Computed values

When the lithium strontium niobium oxide LiSr2Nb5O10 (Cmc2_1) is calculated with r2SCAN meta-GGA, the density ρ is 5.80 g/cc, the decomposition energy (negative if stable) is 61 meV per atom and the cohesive energy E_c is 6.42 eV/atom.